Calculated properties

V_O defect in the interface region of a-Y2O3 on a-SiO2, 3-coordinated site (all Y) in amorphous Y2O3, 4.3 Å away from interface 1
functional: HSE06
remark: one site in one model; the glass itself may hold the carrier; this method missed its lab check; includes rebonding
vertical transition level relative to the a-Y2O3 valence band maximum, q = +1 → 0: 5.17 eV
reorganisation energy released in charge state 0 after vertical charge transition from +1: 0.90 eV
vertical transition level relative to the a-Y2O3 valence band maximum, q = 0 → +1: 3.22 eV
reorganisation energy released in charge state +1 after vertical charge transition from 0: 1.05 eV
configuration-coordinate difference ΔQ between the +1 and 0 charge states: 5.9 amu^½ Å